Calculated properties

| Formula | System | Theory | Remark | Adsorption energy relative to that on the clean surface (positive = destabilized) [eV] |
|---|---|---|---|---|
| H2O adsorbed on Mo(110) precovered with 2.3 (EtCp) per nm² | 1.75 nm² cell | rev-vdW-DF2 | this method missed its lab check on clean surfaces; the clean surface's cell may differ in width | 0.37 |